Formula  Space group  Method  Remark  ρ [g/cm3]
monoclinic BiGeInO5  No. 15  r²SCAN  -  7.31
tetragonal O12Sr4Ti3V  No. 139  r²SCAN+U  -  5.17
Mg3(TeO3)2Cl2  C2/m  r²SCAN+rVV10  elastically unstable  3.71
tetragonal BiFeO4  No. 88  r²SCAN+U  -  7.93
BaBiS2F  P4/nmm  r²SCAN+rVV10  -  5.83
tetragonal ordered Mg0.5Zn0.5Ga3  No. 123  r²SCAN  elastically unstable  6.07
Fe2CrAl  P4/mmm  r²SCAN  -  6.59
tetragonal Ba2NiPd3Sb4  No. 115  r²SCAN  -  7.87
tetragonal AgCa2Pt4Si3  No. 115  r²SCAN  elastically unstable  9.65
orthorhombic AgAu3Ca  No. 63  r²SCAN  elastically unstable  11.7
Ca2BiS  R-3m  r²SCAN+rVV10  elastically unstable  4.86
orthorhombic Ba2Mg2Sr  No. 65  r²SCAN  elastically unstable  3.03
monoclinic Br2C4Cs2N4Pt  No. 15  r²SCAN  -  3.80
orthorhombic Al2GaSr6  No. 71  r²SCAN  -  3.12
C36H34O2  P-1  r²SCAN+rVV10  -  1.32
Mg3Ge2  P43212  r²SCAN  elastically unstable  3.69